Computed values

Tin at the silicon position (site 3 of 3) in Pd$_{4}$GeSi$_{3}$ (space group #6) (substitution level 1/12) was studied in DFT (PBEsol), where its density of states within about 0.4 eV of the Fermi energy equals 0.275 states/eV per atom.
A neutral titanium monovacancy (site 2 of 2) in WTi$_{3}$Mo$_{2}$C$_{6}$ (space group #12) (cell size N$_{atoms}$ = 36) was studied in DFT (r2SCAN), where its density of states within about 0.4 eV of the Fermi energy equals 0.302 states/eV per atom.